Within binary-encounter-Bethe (BEB) theory on G0W0 levels//ωB97X-D3(BJ), gaseous Hf(OMe)4(PMe3) (name: tetramethoxo(trimethylphosphine)hafnium) (remark: not checked against measurements) is found to have a total electron-impact ionization cross section at 70 eV of 38.7 Å², a total electron-impact ionization cross section at 100 eV of 37.9 Å², a total electron-impact ionization cross section at 200 eV of 30.3 Å², a total electron-impact ionization cross section at 500 eV of 17.9 Å² and a total electron-impact ionization cross section at 1000 eV of 10.9 Å².